{"compound": "baddeleyite (O2Zr)", "system": "Sr_{Zr}–Ta_{Zr} center, charge 0, spin 1/2, about C1 symmetry, nucleus: Zr with 7 O at 1.98 to 2.47 Å, 2.1 Å from the atom with the most spin", "method": "r²SCAN on HSE06 geometries", "remark": "this charge is never the stable one; the isotropic part lacks core polarization; in a test radical the isotropic part was over 25% off the all-electron value", "⁹¹Zr anisotropic hyperfine coupling constant b (A∥ = a + 2b) [MHz]": -1.02}
{"compound": "hexagonal La2O3", "system": "Co_{La} defect, total spin moment of 6 μB in the +2 charge state and 5 μB in the +1 charge state", "method": "DD-r²SCAN", "remark": "the same atoms are lower as another defect; the spin is unsure; such values missed their lab check", "vertical emission energy for radiative capture of an electron by the defect in charge state +2 [eV]": 3.67, "E_abs for electron photoemission to the conduction band from q = +1 (vertical) [eV]": 5.95}
{"compound": "Ta", "space_group": "No. 229", "system": "random distribution of Zr on the Ta sublattice, 12.0 defects per 100 lattice sites", "method": "r²SCAN on PBEsol geometries", "N(E_F) [states/(eV atom)]": 1.3}
{"compound": "interstitial O near the interfaces of SiO2 on 4H-SiC(0001) and (000-1)", "system": "0.6 Å into the amorphous SiO2 from interface 2, the C face, (000-1), of 4H-SiC against SiO2, bonded to 2 Si at charge 0, bonded to 2 Si at charge -2", "method": "r²SCAN", "remark": "one site in one model; a metastable level in HSE06; includes a wider rearrangement of the stack; its rebonding leaves an atom further out short of a bond; the defect moves or rebonds away from this site; not converged with the cell's size; the same calculation in HSE06 missed its lab check", "position of the -1/-2 charge transition level relative to the valence-band maximum of 4H-SiC [eV]": 2.13}
{"compound": "step Ru(acac)2(CO)2* → Ru(acac)(CO)2* + acac* on an Ru(0001) slab carrying 4.4 preadsorbed C2H5 per nm²", "system": "1.59 nm² cell, acac: acetylacetonate", "method": "harmonic transition-state theory on optB88-vdW//rev-vdW-DF2", "remark": "the same calculation in rev-vdW-DF2 missed its lab check on clean surfaces' barriers; the layer rearranges into a higher form than its reference, and a lower one may exist; the search may have missed a lower arrangement of the layer; a lower path may have been missed; any barrier to entering the layer is left out; may be too fast, as any rise to the separated fragments isn't counted", "log₁₀ of the reaction probability per gas-surface collision at 300 °C, without blocking by the layer": -5.1}
{"compound": "MoSi2", "space_group": "No. 139", "system": "vanadium diffusion by exchange with a vacancy, Mo-site species + V_Mo pair, chemical-potential range cut off by elemental precipitation or spontaneous vacancies, stability against other compounds not imposed", "method": "r²SCAN", "remark": "this method missed its lab check; may not be converged with the cell's size; an upper bound; diffusion in real samples may be far faster", "Q with thermal equilibrium vacancies (Mo-rich limit) [eV]": 10.31, "Q with thermal equilibrium vacancies (Si-rich limit) [eV]": 8.90}
{"compound": "ZnTe (F-43m) with 6.25% of the Zn atoms replaced by Na (1.1×10²¹ cm⁻³)", "system": "periodic doping, neutral charge state, lattice vectors held at pristine r2SCAN+rVV10 values, SOC off", "method": "TASK on r²SCAN geometries", "remark": "not checked against measurements", "Fermi energy measured down from the top of the valence band in the dopant-free host with as many holes and a uniform neutralizing background [eV]": 0.257}
{"compound": "monoclinic Ga2O3", "system": "Be_{Ga}–C_{O} center, charge +1, at a 4-fold site of Ga, 4-fold site of Ga and a 3-fold site of O, C1 symmetry", "method": "RPBE at r²SCAN's lattice", "d(C–O) at the defect [Å]": 1.279, "⟨d(Be–O)⟩ over 2 O neighbors of the defect Be [Å]": 1.532}
{"compound": "N on O's site in amorphous In-Ga-Zn oxide (In:Ga:Zn = 2:2:1)", "system": "at an O site originally bonded to Ga at 1.85 Å, Ga at 1.86 Å, In at 2.25 Å", "method": "DD-PBE0", "remark": "a learned potential made the glass; not checked against measurements, and a related check on crystals missed; a single hole may be bound too weakly; one site in one model", "E_c − ε(+1/0) [eV]": 1.07, "ε(+1/0) − E_v [eV]": 2.35}
{"compound": "reaction AlH(CH3)2* → AlH(CH3)* + CH3* on Al/Ni-terminated NiAl(110) precovered with 2.4 dmap per nm²", "system": "1.64 nm² cell, dmap: 1-dimethylamino-2-propoxide", "method": "r²SCAN+rVV10//rev-vdW-DF2", "remark": "the same calculation in rev-vdW-DF2 missed its lab check on clean surfaces' barriers; the layer rearranges into a higher form than its reference, and a lower one may exist; an adsorbed state may be short-lived; the layer has a lower arrangement that the search missed", "activation energy from the adsorbed reactant [eV]": 0.85}
{"compound": "S-adsorbed NiSi(010) (14.2 atoms/nm² on the bare surface, Pnma setting with b shortest)", "system": "reaction 1/2 S2(g) → S(surface), surface unit cell of 1.13 nm²", "method": "rev-vdW-DF2//r²SCAN+rVV10", "remark": "not checked against measurements; a rebuilt layer, which a real surface needn't reach; the starting surface has a lower form", "mean energy of reaction for building up this coverage from zero [eV]": -1.84, "mean differential reaction energy over the coverage step from 10.6 per nm² to this coverage [eV]": -1.53}
{"compound": "missing N atom near the interface of a HfO2 film on GaN(0001)", "system": "4.1 Å into the GaN from interface 1, the Ga face, (0001), of GaN against HfO2, at a site bonded to 4 Ga, Fermi level at the VBM of GaN, against N2 molecules", "method": "HSE06", "remark": "one site in one model; not checked against measurements", "formation energy, charge state +3 [eV]": -0.05, "formation energy, charge state +2 [eV]": 0.58, "formation energy, charge state +1 [eV]": 1.07, "formation energy, charge state 0 [eV]": 4.10, "formation energy, charge state -1 [eV]": 7.13}
{"compound": "hexagonal GaN", "system": "As_{N}–Be_{Ga} center, lowest formation energy configuration for each q", "method": "r²SCAN", "remark": "not checked against measurements", "P_min (q = +1, E_F at VBM), lowest principal value of the elastic dipole tensor P_ij (P > 0 for expansion) [eV]": -0.6, "intermediate principal value of the force dipole tensor (elastic dipole, positive for dilation of the crystal) in the +1 charge state, E_F at the valence band top [eV]": 13.7, "highest elastic dipole principal value for the defect with charge +1, Fermi level at the top of the valence band (expansion positive) [eV]": 18.1}
{"compound": "COOH* on (CH3)3CN-precovered Mo(321), 3.0 (CH3)3CN nm⁻²", "system": "1.67 nm² surface supercell", "method": "optB88-vdW//rev-vdW-DF2", "remark": "the same calculation in rev-vdW-DF2 missed its lab check on clean surfaces; the layer rearranges into a lower form than its reference; the search may have missed a lower arrangement of the layer; the clean surface's cell may differ in width", "change in adsorption energy relative to the clean surface (positive = weaker binding) [eV]": 0.28}
{"compound": "α-cristobalite SiO2(101) surface with 4.9 single silanols/nm²", "system": "etch step (*CH2)(*O)2SiF + H(g) → (*CH2)(*O)SiHF + *O• (H• breaking the Si-O back bond, from the Si side; CH2 in place of one of the site's O neighbours), 1.63 nm² supercell", "method": "rev-vdW-DF2//r²SCAN+rVV10", "remark": "r2SCAN+rVV10 missed its lab check on barriers; a lower path may exist; semilocal DFT tends to lower or remove radicals' barriers; the saddle may be that of another motion", "activation energy E_a with respect to the adsorbed reactant state [eV]": 1.97, "barrier height relative to the separated reactants [eV]": 1.89, "reverse activation energy [eV]": 0.06, "overall activation barrier ΔE‡ (largest uphill difference between any state and a subsequent one) [eV]": 1.97}
{"compound": "amorphous Ni50Ta50 with one Ta atom replaced by Au", "system": "site average", "method": "RPBE on r²SCAN geometries", "remark": "not checked against measurements; a learned potential made the glass; only 2 sites gave a value; sites were chosen for an easy hop of the host's atom", "E_bind to an adjacent Ta vacancy (> 0 for attraction) [eV]": 0.10, "vacancy exchange barrier with a neighboring Ta vacancy [eV]": 0.30}
{"compound": "aqueous cleavage of the Si-C bond of Si(OH)3-C2H5 (a cluster model of a low-k film, as made or after a plasma) by HF2⁻", "system": "with 3 extra explicit water molecules and 1 M etchant, via an associative route", "method": "LC-ωPBE-D3(BJ)/SMD//B3LYP-D4", "remark": "this method missed its lab check", "G(reactant complex) − G(separated reactants) at 25 °C [kJ mol⁻¹]": 13.9, "first transition-state free energy referenced to the reactants at infinite separation (silicon–fluorine bond formation, 25 °C) [kJ mol⁻¹]": 70.9, "Gibbs free energy of the intermediate (adduct) relative to the separated reactants at 25 °C [kJ mol⁻¹]": 56.2, "Gibbs free energy change ΔG on going from the separated reactants to the second TS (Si–C scission and hydrogen transfer) at 25 °C [kJ mol⁻¹]": 165.0, "Gibbs free energy change from the separated reactants to the product complex at 25 °C [kJ mol⁻¹]": -86.3}
{"compound": "Nb_5 cluster on monolayer MoSe2", "system": "not reacted with the substrate", "method": "r²SCAN+rVV10", "remark": "this method missed its lab check; the flat form isn't level", "energy of the non-flat (heaped or upright) geometry referenced to the flat-lying geometry [eV]": -1.67}
{"compound": "indium gallium oxide (amorphous, 1 In per 5 Ga)", "system": "O atom (bonded to 3 Ga at 1.89 to 1.94 Å), melt-quench model no. 5, without defects", "method": "r²SCAN", "remark": "such values missed their lab check; a learned potential made the glass", "¹⁷O quadrupolar coupling constant C_Q [MHz]": 3.84, "asymmetry parameter of the nuclear quadrupole interaction": 0.44}
{"compound": "AlOs", "space_group": "No. 221", "system": "freestanding 1.95-nm-thick (100)-oriented thin film, 13-atomic-layer slab, Al termination on both surfaces, 300 K, current ∥ [010]", "method": "PBEsol + non-self-consistent spin-orbit coupling on rescaled r²SCAN geometries", "remark": "not checked against measurements", "width-normalised Sharvin conductance G_Sh/W [G₀/nm]": 24.6, "ballistic Landauer conductance per cross-sectional area G/A [×10¹⁵ S/m²]": 0.981, "(G_bal/A)/(G_bal/A)_bulk": 0.809, "σ/σ_bulk in the constant relaxation time approximation with τ = τ_bulk": 0.722}
{"compound": "LiF(100)", "system": "ligand transfer F* + CH3COOH → CH3COO* + HF, which hands CH3COO to a top Li atom (originally bonded to 5 F), surface unit cell of 1.18 nm²", "method": "ωB97M-V//r²SCAN+rVV10", "remark": "not checked against measurements; the ligand ends on another atom", "net reaction energy including product desorption, relative to the separated reactants [eV]": 0.55}
{"compound": "Si3Ge (P-4m2) with Pb on 2.08% of the Si sites (7.5×10²⁰ cm⁻³)", "system": "ordered alloy, periodic array of neutral dopants, site beside 2 Si and 2 Ge, at the undoped r2SCAN lattice, site symmetry mm2, no spin-orbit coupling", "method": "HSE06 on r²SCAN geometries", "remark": "not checked against measurements; another form is close in energy, and other methods may prefer it", "no. of free carriers per dopant (host conduction or valence band)": 0.00, "calculated minimum filled-to-empty band gap E_gap of the doped material across the Brillouin-zone sampling points [eV]": 0.847}
{"compound": "amorphous HfO2 with 6.7 F atoms/nm²", "system": "C atom (bonded to H and 3 F) of intact adsorbed CHF3, surface coverage 0.84 nm⁻²", "method": "r²SCAN+rVV10", "remark": "one small patch, and a learned potential made the glass; the surface is metastable, as it has a lower form", "carbon–hydrogen bond length [Å]": 1.09, "smallest bonded C–F distance [Å]": 1.32, "longest C–F bond length [Å]": 1.38, "height h above the top non-H atom of the adsorbate-free slab [Å]": -1.2}
{"compound": "the reaction Rh(MeCp)* → Rh* + (MeCp)* on Rh(100)", "method": "harmonic transition-state theory on rev-vdW-DF2", "remark": "this method missed its lab check on barriers", "log10 of the reverse reaction rate per site in s⁻¹ at unit coverages and 300 °C": 9.4}
{"compound": "NV2", "space_group": "No. 162", "system": "germanium diffusion by exchange with a vacancy, substituting for V, as a complex with a vacant V site", "method": "PBEsol on r²SCAN geometries", "remark": "the same calculation in r2SCAN missed its lab check", "E_a for diffusion at constant c_v [eV]": 2.37}
{"compound": "NbP", "space_group": "No. 109", "system": "freestanding 1.09-nm-thick (112)-oriented thin film, 10 atomic layers thick, different top and bottom surfaces, ordered adsorption of F (3.4 atoms/nm²) on the Nb-terminated top only, conduction along [11-1] at 300 K", "method": "RPBE on rescaled r²SCAN geometries", "remark": "not checked against measurements; functionals differ widely on its moments", "width-normalised Sharvin conductance G_Sh/W [G₀/nm]": 2.41, "ballistic Landauer conductance per cross-sectional area G/A [×10¹⁵ S/m²]": 0.169, "(G_bal/A)/(G_bal/A)_bulk": 4.60, "σ/σ_bulk in the constant relaxation time approximation with τ = τ_bulk": 2.55, "majority-spin ballistic conductance fraction G_maj/(G_maj + G_min) [%]": 55, "ballistic conductance normalised by that of the bare film for the same transport direction": 1.05}
{"compound": "surface reaction I2_ads → 2 I_ads at the Al/Rh-terminated (110) surface of RhAl", "method": "RPBE//rev-vdW-DF2", "remark": "no saddle, as the path falls straight to the products; a reactant or product has no intact minimum", "apparent barrier along the proposed path, referenced to the gas-phase reactant [eV]": -0.94}
{"compound": "clean Ni(111) single-crystal surface", "system": "ordered monolayer of the amine C8H19N (R-NH2 → RNH2*, R = octyl), surface density 3.85 molecules per nm², 1 in each cell", "method": "rev-vdW-DF2", "number of gauche defects in the tails [per cell]": 0, "mean number of surface anchoring bonds [per molecule]": 1, "distance from the adsorbed molecule's N to the surface Ni it is bonded to [Å]": 2.05}
{"compound": "single tin atom in place of Ti in the top plane of the Si/Ti-terminated C54 TiSi2 (131) surface", "system": "axis convention a < b < c", "method": "rev-vdW-DF2", "remark": "this method missed its lab check on pure metals", "Sn-for-Ti substitution energy vs. α-Sn(s) and Ti(s) [eV]": 0.95, "seg. energy (ref. like site at depth 4.6 Å, negative favors this site) [eV]": -3.14}
{"compound": "intermediate IM2 in the attack of HF on Ge(OGeH3)2(OH)-OGeH3 (a molecular model of GeO2) leading to Ge–O cleavage in water", "system": "3 further explicit waters, etchant at 1 mol/L, associative path; at this point: adduct", "method": "ωB97M-V/SMD//B3LYP-D4", "bond order (Wiberg) of the Ge–O linkage to the departing fragment": 0.76, "IAO net charge q(Ge) of the central atom [e]": 1.75, "leaving-oxygen IAO charge [e]": -0.93, "Wiberg bond index of the newly formed Ge–F bond": 0.47}
{"compound": "in-plane C_Se–C_Se neighbour pair in unsupported monolayer 2H-WSe2", "method": "dielectric-dependent range-separated hybrid r²SCAN", "remark": "a charge is only barely stable", "favored charge state with the Fermi energy at the gap centre [e]": 0.00, "maximum stable defect charge q_max [e]": 1, "lowest accessible stable charge state q [e]": -2}
{"compound": "c-In2O3", "system": "Ca_{In} defect, indium site of C2 point symmetry, defect with charge +1 e", "method": "PBEsol", "interatomic separation r(Ca-O) for the 4 O atoms closest to Ca [Å]": 2.24, "harmonic calcium–oxygen stretch constant for the 4 closest oxygen atoms [eV/Å²]": 4.8, "calcium–oxygen separation for the 5th to 6th closest neighbouring oxygen atoms [Å]": 2.27, "Ca–O stretching force constant for the 5th to 6th nearest O atoms [eV/Å²]": 3.7}